## Pt12GaPbAl2 (I4/mmm)
PBEsol results
near-Fermi-level density of states (DOS, window half-width ≈ 0.4 eV): 0.531 states/eV per atom
Voigt–Reuss–Hill shear modulus: 83.11 GPa
polycrystalline Young's modulus (Hill): 223.3 GPa
highest zone-center phonon frequency of the computed cell: 259.4 1/cm
alloy formation enthalpy from the P4/mmm parent compounds Pt₆PbAl and Pt₆GaAl: 11.98 meV atom⁻¹
Poisson's ratio νH in the Hill approximation: 0.344

## Ti₂ZnN (P6₃/mmc), Bi incorporated on the Zn sublattice (Bi_{Zn}), 1-in-8 replacement
PBEsol results
ΔE_sub: -0.58 eV